Crystal, Symmetry, System, Method, Result, experiment
Ti5RaO11, #14, -, r²SCANh, calculated least direct gap 4.11 eV; density 5.25 g/cm³; energy above competing phases 2 meV/atom, -
Ga2AlN3, Imm2, -, strained cells' stresses (r²SCAN), "longitudinal modulus, as AMSET was given it 359 GPa", -
Re4PrSi2, #65, -, DFT (PBEsol), formation energy -0.43 eV/atom, -
Ti2Mo2C3, C2/m, -, DFT (PBEsol), density 6.93 g/cm³; energy above competing phases 14 meV/atom; states at Fermi level 0.36 per eV per atom, -
Cu2Ti3VP6O24, #1, -, r²SCANh, volume 12.2 Å³/atom, -
orthorhombic germanium(II) sulfide, -, -, r²SCAN+rVV10, lattice thermal conductivity along a at 300 K by the Boltzmann equation in r2SCAN 1.90 W/(m K); lattice thermal conductivity along b at 300 K by the Boltzmann equation in r2SCAN 11.03 W/(m K); lattice thermal conductivity along c at 300 K by the Boltzmann equation in r2SCAN 4.26 W/(m K); free path beyond which half of the heat is carried at 300 K by the Boltzmann equation in r2SCAN 24.4 nm; mean lattice thermal conductivity with one isotope of each element at 300 K by the Boltzmann equation in r2SCAN 6.04 W/(m K); share of the heat-carrying phonons' scattering that is by four-phonon collisions at 300 K by the Boltzmann equation in r2SCAN 8.3 %, "thermal conductivity = 2 W/(m K) (single crystal, 298 K, approximate)"
InSc2C, #194, -, DFT (r2SCAN), "spin polarisation of the current, negative for the minority spin 0.00 %; lowest plasma frequency of any direction 0.62 eV; highest plasma frequency of any direction 4.92 eV; resistivity times mean free path 25.8 10⁻¹⁶ Ω m²; resistivity times mean free path, along the best axis 17.5 10⁻¹⁶ Ω m²; resistivity times mean free path, along the worst axis 548.2 10⁻¹⁶ Ω m²", -
calcite-type indium(III) borate, #167, -, "PBEsol, with HSE06's band energies", "size of the Seebeck coefficient with 10¹⁸ holes per cm³, by that model 670 μV/K; holes' density-of-states mass on HSE06's bands 5.84 mₑ", -
Sn2Ca3N2, #11, -, hybrid DFT (HSE06), net magnetic moment 0.00 μB/atom, -
Lu2O2Se, P-3m1, -, DFT (r2SCAN), volume 16.2 Å³/atom, -
VSr3O6, #36, -, "HSE06, on the structure from r²SCAN", electronic permittivity 5.08, -
α-caesium perrhenate, #141, -, DFT (r2SCAN), calculated band gap 4.82 eV, -
CdBa2TeO6, #148, -, DFT (r2SCAN), density 6.91 g/cm³; energy above competing phases -68 meV/atom; cohesive energy 4.62 eV/atom, -
Mg8ZnN6, P63/mcm, -, DFT (r2SCAN), electronic permittivity by r2SCAN 5.18, -
Rh4GeAs3, #6, -, linear response in r²SCAN, electron-phonon coupling λ in r2SCAN 0.55, -
Sc4C3, #220, -, Boltzmann equation in r²SCAN+rVV10, "share of the lattice thermal conductivity that is tunnelling between modes at 300 K by the Boltzmann equation in r2SCAN 7.00 %; ratio of the best direction's lattice thermal conductivity to the worst's at 300 K by the Boltzmann equation in r2SCAN 1.00; mean width of the phonons, as a share of their frequency, at 300 K by the Boltzmann equation in r2SCAN 1.00 %; mean lattice thermal conductivity in r2SCAN with dispersion forces at 300 K 11.32 W/(m K)", -
Bi2Ca4O, #139, -, "r²SCAN+rVV10 with the gap of HSE06, with independent particles", film's extinction coefficient k at 193 nm 1.90; film's refractive index n at 193 nm 1.27, -
SnAu8S6, #33, -, TASK, calculated excess of the least direct gap over the band gap in TASK 0.15 eV, -
AsSeS, #12, -, BSE on r²SCAN, linear dichroism of the S K edge 0.41 Mb; depth of the S K edge's first peak under the conduction band by the Bethe-Salpeter equation -0.8 eV, -
Ga4Au4Ba, #137, -, DFT (r2SCAN), "highest vibration at Γ, without the longitudinal shift 189 cm⁻¹; lowest optical vibration -20 cm⁻¹", -
InAl2P3, Cc, -, r²SCAN+rVV10, lattice thermal conductivity along a at 300 K by the Boltzmann equation in r2SCAN 25.34 W/(m K); lattice thermal conductivity along b at 300 K by the Boltzmann equation in r2SCAN 21.52 W/(m K); lattice thermal conductivity along c at 300 K by the Boltzmann equation in r2SCAN 26.00 W/(m K); free path beyond which half of the heat is carried at 300 K by the Boltzmann equation in r2SCAN 551.3 nm; mean lattice thermal conductivity with one isotope of each element at 300 K by the Boltzmann equation in r2SCAN 24.31 W/(m K); share of the heat-carrying phonons' scattering that is by four-phonon collisions at 300 K by the Boltzmann equation in r2SCAN 6.1 %, -
Cs3SbS3, #198, -, r²SCAN+rVV10, calculated band gap 2.96 eV, -
Tb3Sb2Te, #15, -, r²SCAN+rVV10, volume 29.4 Å³/atom, -
HgGeSe, P21/m, (100) surface, r²SCAN+rVV10, surface energy 0.37 J/m2, -
ZnMg2Te3, #9, -, "a photodiode's simulation (drift-diffusion, with HSE06's gap and AMSET on r²SCAN's bands)", photodiode bandwidth 10.44 GHz; bandwidth-efficiency product 10.44 GHz; saturation current density 588.1 A/cm²; quantum efficiency at 355 nm 100 %, -
hcp cobalt metal, #194, -, DFT (r2SCAN), density 9.21 g/cm³; energy above competing phases 34 meV/atom; cohesive energy 4.70 eV/atom; states at Fermi level 0.79 per eV per atom, "density = 8.9 g/cm³ (α, hexagonal), cohesive energy = 428.4 kJ/mol"
Tl8S3Cl2(10-1) surface, #12, -, r²SCAN+rVV10, surface energy 0.28 J/m2, -
Mg2GeO4, Pnma, temperature: 300, Boltzmann equation in the hybrid HSE06, "mean lattice thermal conductivity at 300 K by the Boltzmann equation in HSE06 6.99 W/(m K); lattice thermal conductivity in its worst direction at 300 K by the Boltzmann equation in HSE06 4.48 W/(m K); ratio of the best direction's lattice thermal conductivity to the worst's at 300 K by the Boltzmann equation in HSE06 1.91; mean width of the phonons, as a share of their frequency, at 300 K by the Boltzmann equation in HSE06 1.78 %; share of the lattice thermal conductivity that is tunnelling between modes at 300 K by the Boltzmann equation in HSE06 6.40 %", -
In3SbSe6, C2/m, (001) surface, r²SCAN+rVV10, surface energy 0.14 J/m2, -
chalcopyrite silver aluminum disulfide, #122, temperature: 300, Boltzmann equation in the hybrid HSE06, "mean lattice thermal conductivity at 300 K by the Boltzmann equation in HSE06 1.46 W/(m K); lattice thermal conductivity in its worst direction at 300 K by the Boltzmann equation in HSE06 1.37 W/(m K); ratio of the best direction's lattice thermal conductivity to the worst's at 300 K by the Boltzmann equation in HSE06 1.09; mean width of the phonons, as a share of their frequency, at 300 K by the Boltzmann equation in HSE06 4.22 %; share of the lattice thermal conductivity that is tunnelling between modes at 300 K by the Boltzmann equation in HSE06 11.60 %", -
BeCu2SiS4, #121, -, DFT (r2SCAN), formation energy -0.70 eV/atom, -
Sr2OTe, #129, -, r²SCAN+rVV10, bulk modulus 49 GPa, -